Crystal & Space group & Theory & Calculated band gap [eV] \\
\hline
KNa$_2$LiO$_2$ & No. 107 & HSE06 hybrid DFT & 3.0 \\
Sc$_5$Ga$_2$N$_7$ & No. 12 & DFT (PBEsol) & 0.6 \\